(1 0 1)-oriented LiNiSnO4 surface [Imma]
functional: r2SCAN meta-GGA
ionization potential (IP): 5.22 eV

ZnAl2 [P-3m1]
functional: r2SCAN+D4
V/N: 15.3 Å^3/atom